Computed values

Formula; Symmetry; Functional; Result
C3SnZr4; P63/mmc; r²SCAN; resistivity times mean free path along worst axis 21.9 ×10⁻¹⁶ Ω m²
B2Ba2FeO6; P-1; r2SCAN+U shifted to the HSE06 gap; "onset of direct absorption at 1 per μm 5.35 eV; theoretical onset above band gap 1.29 eV; onset of direct absorption at 10 per μm 5.90 eV; direct absorption at 589 nm 0.00 per μm; efficiency of an ideal solar cell 0.5 μm thick by direct absorption 0.0 %"
Ag3Au4Mg; I4/mmm; r²SCAN; "interband ε2 (0.5 eV) 67; interband ε2 (0.75 eV) 23; interband ε2 (1 eV) 12; interband ε2 (1.25 eV) 8.1; interband ε2 (1.5 eV) 7.2; interband ε2 (2 eV) 5.0"
NaBaAlF6; Pna21; r²SCAN; theoretical least direct gap 8.11 eV
HfY2Zn6; P6/mmm; r²SCAN; energy of formation -0.36 eV per atom
BCaNi3Pt; P6/mmm; r²SCAN; "reflectance (450 nm) 50 %; reflectance (550 nm) 52 %; reflectance (633 nm) 54 %; reflectance (650 nm) 54 %"
RhPd2Pt6; C2/m; r²SCAN; theoretical band gap with spin-orbit coupling 0.00 eV
HfMoTa4; C2/m; r²SCAN; volume 18.2 Å³ per atom